{"formula": "Sn2Ge2SeS7", "case": "two-dimensional crystal", "xc": "PET-OMat-S (machine-learned potential)", "E_form [eV/atom]": -0.27}
{"formula": "TiVSi4", "sg": "Amm2, No. 38", "case": "(010) facet, 5.2 Å film", "xc": "PBE", "E_surf [J m-2]": 1.93}